| Formula | Symmetry | System | Method | Remark | Result |
|---|---|---|---|---|---|
| clean Ge(111)-2×2 adatom surface | - | reaction GaCl3(g) → GaCl2* + Cl* (dissociative adsorption; GaCl2 goes to the Ge rest atom and Cl to the Ge adatom) at an adatom and the nearest rest atom (bare Ge and bare Ge), slab model with a 1.66 nm² lateral cell | r²SCAN+rVV10 | - | Ga-Ge internuclear distance across the new bond in the optimized product structure 2.40 Å; Cl-Ge internuclear distance across the new bond in the optimized product structure 2.19 Å |
| Mo3Al | Pm-3n | free-standing 0.44 nm diameter [110] nanowire, 7 atoms per repeat, as Al2Mo5, 300 K, current along the wire | r²SCAN | not checked against measurements; magnetic here, unlike the bulk, perhaps spuriously; functionals differ widely on its moments; gapped, so only thermal carriers conduct and the value is very unsure | ballistic conductance 0.0228 G₀; ballistic conductance per unit cross-sectional area 0.0116 ×10¹⁵ S/m²; ballistic conductance per area normalized to the bulk value 0.0234; σ/σ_bulk in the constant relaxation time approximation with τ = τ_bulk 0.0047 |
| a-InGaZnO (In:Ga:Zn = 3:2:1) | - | O atom (bonded to 1 In, 1 Ga and 1 Zn at 1.84 to 2.05 Å), quenched structure 5, no defects | r²SCAN with semicore states | such values missed their lab check; a learned potential made the glass | ¹⁷O quadrupole coupling C_Q (eQV_zz/h) 5.42 MHz |
| C on N's site with added H near the interface of pseudomorphic Al0.25Ga0.75N on GaN(0001) | - | in the GaN, 4.2 Å away from interface 1 with Al0.25Ga0.75N, gallium face (0001) | HSE06 | one site in one model; one charge is only metastable; the passivant doesn't stay bonded at the defect; this method missed its lab check | thermodynamic charge-state transition energy (+1/0) from the valence band top of GaN -0.38 eV |
| near-interface oxygen vacancy at SiO2/4H-SiC(1-100) | - | 0.4 Å deep in the a-SiO2 layer measured from interface 1, bonded to 2 Si | HSE06 | one site in one model; its rebonding leaves an atom further out short of a bond; involves a charge that breaks a bond of the interface's own; this method missed its lab check | Hubbard U of the defect level, U_eff, with q = 0 as the middle charge state 2.62 eV; Hubbard U of the defect level, U_eff, with q = -1 as the middle charge state 0.51 eV |
| cyclo[CCH2CH2CHCHCH2CHCH]* + * → cyclo[CCH2CH2CHCCH2CHCH]* + H* over Rh(100) | - | - | optB88-vdW//rev-vdW-DF2 | not checked against measurements | energy of reaction with all species adsorbed separately -0.19 eV |
| glassy Ga2O3 | - | O atom (bonded to 3 Ga; 3.51 Å from the defect) at an O vacancy with one H 2.4 Å away (charge -1; as H on metal; the missing O was bonded to 4 Ga; the metals nearest to the vacant site are Ga at 1.2 Å, Ga at 1.5 Å, Ga at 3.2 Å, Ga at 3.4 Å and Ga at 3.4 Å) | r²SCAN | not checked against measurements; a learned potential made the glass; metals trap two of the electrons; without the cell's charged background, about 0.2 eV higher per unit of positive charge; with the core hole its sign may differ | ΔE_B(O 1s, initial state) with respect to the pristine-film O average 0.06 eV; initial-state O 1s core-level shift (CLS) from the same atom's binding energy in the pristine structure -0.20 eV |
| TiSi2 (titanium silicide) | Fddd, #70 | random substitution of titanium by niobium, c = 11.9/100 per lattice site, or 36% relative to Ti sites only, static ions, directional average | PBEsol + Kubo-Greenwood | the extrapolation to zero broadening is over 20% unsure | residual (zero-temperature) resistivity 20.6 micro-ohm cm; ρ_res/c (c = defect concentration) 1.7 μΩ cm per % of sites |
| OH- and H-covered GaAs(110), each outermost Ga bearing one OH and each outermost As one H | - | reaction O-H* + InMe3 → O-InMe2* + CH4 (first ligand exchange), slab model with a 1.35 nm² lateral cell | transition-state theory on ωB97M-V//r²SCAN+rVV10 | r2SCAN+rVV10 missed its lab check on barriers | base-10 logarithm of the rate constant (s⁻¹) at 300 °C, with the adsorbed state as the initial state 6.0; base-10 logarithm of the rate constant (s⁻¹) at 400 °C, with the adsorbed state as the initial state 7.1 |
| a-In-Ga-O (cation ratio In:Ga = 1:2) | - | O atom (bonded to 2 In and 1 Ga at 1.85 to 2.09 Å), quenched structure 8, no defects | LAK on r²SCAN geometries | such values missed their lab check; a learned potential made the glass | ¹⁷O quadrupole coupling C_Q (eQV_zz/h) 5.39 MHz |
| NH2 on the bare GaSb(110) surface | - | adsorbed without dissociation, 0.63/nm² | r²SCAN+rVV10 | this method missed its lab check | adsorption energy (negative if bound) -2.07 eV |
| pristine W(110) slab | - | band of the C-H stretch of CH3 bonded to Si and W (the lower in wavenumber of 2 such; 2 modes per cell) at the reacting site after the step SiMe3(NMe2) → SiMe3* + NMe2*, computational cell 1.1 nm² in area | rev-vdW-DF2 | such values missed their lab check in r2SCAN+rVV10; the product may have lower forms | intensity-weighted harmonic frequency ΣI_iω_i/ΣI_i 2514 cm-1 |
| H/Si0.25Ge0.75(001)-(2×1) (covered except at the reacting site) | - | band of the antisymmetric stretch of H bonded to B and Si (mixed with the symmetric stretch of H bonded to B and Si; one mode per cell) at the reacting site after the step B2H6(g) → BH3* + BH3(g) (at the two atoms of one dimer (bare Si and bare Si)), computational cell 2.5 nm² in area | PBEsol | the product may have lower forms | harmonic wavenumber 1402 cm-1 |
| wurtzite GaN | P63mc | Ca on Ga's site next to P on N's site, charge 0, spin 1/2, about C3v symmetry, nucleus: P with 3 Ga at 2.23 Å and 1 Ca at 2.61 Å, part of the defect and with the most spin | HSE06 | - | Voronoi spin population of the atom 0.634 electrons; PAW-sphere s spin population of the atom 0.012 electrons; atomic p spin population ρ_p (PAW sphere) 0.369 electrons; atomic d spin population ρ_d (PAW sphere) 0.001 electrons |
| hydrogen-free diamond(100) (2×1) symmetric-dimer surface | - | B atom (in BCl2; bonded to 2 Cl, and to C of the surface) of reacted BCl3 (split into BCl2 (on C) and Cl (on C)), adsorbate coverage of 0.99 per nm² | r²SCAN ΔSCF on r²SCAN+rVV10 geometries | not checked against measurements; other products may be lower; less sure, as electrons probably drifted into a level that the hole pulls down | E_B(B 1s) − E_B(B 1s of B bonded to 3 Cl in gas-phase BCl3) -2.63 eV; screening term in ΔE_B(B 1s) relative to B bound to 3 Cl in BCl3(g) -2.06 eV |
| amorphous SiO2 with 4.1 OH per nm² | - | reaction O-H* + O-TiBr3* → (O)2TiBr2* + HBr (later ligand exchange; following O-H* + TiBr4 → O-TiBr3* + HBr; the grafted Ti is bonded to one O and one OH of the surface), 1.45 nm² cell | RPBE//r²SCAN+rVV10 | not checked against measurements; one patch of a glass that a learned potential made | E_rxn to fully separated products -0.06 eV; ΔE(ads. products), pre-desorption reaction energy -0.01 eV; desorption energy of the gaseous product -0.05 eV |